{"formula": "Ca4ZnAl", "sg": "P4/mmm", "case": "(110) surface, 13.0 Å film", "xc": "GGA-PBEsol", "remark": "doubtful", "density of states within about 0.2 eV of the Fermi level [states/eV per atom]": 0.818}
{"formula": "hexagonal Mg₆In₂Ga", "sg": "#189", "xc": "LDA", "density of states within about 0.2 eV of the Fermi level [states/eV per atom]": 0.345}